Calculated properties

DFT-PBEsol run on ordered Mg0.25Cd0.25Zn0.5O (space group Pm), +4.5% shear, axes [100] and [010] finished: directional harmonic mean hole mass ⟨1/m_h*⟩⁻¹ = 0.500 m_e, elastic strain energy = 2.422 meV/atom, stress in shear = 1.314 GPa
r2SCAN+rVV10 run on ordered ZrS1.5Se0.5 (space group P3m1) finished: directional harmonic mean hole mass ⟨1/m_h*⟩⁻¹ = 0.333 m_e
DFT-PBEsol run on Ge2 N4 Si1 (space group R3m), +3% isotropic strain within the (11-20) plane (remark: doubtful) finished: directional harmonic mean hole mass ⟨1/m_h*⟩⁻¹ = 0.718 m_e
optB88-vdW run on ordered Al0.25In0.75P (space group P-43m) finished: directional harmonic mean hole mass ⟨1/m_h*⟩⁻¹ = 0.220 m_e